r2SCAN meta-GGA run on Mg1 S1 Sc2 Se1 Te2 in P1, on the lattice of MgIn2SeSTe2 finished: static dielectric constant ε_0 = 8.4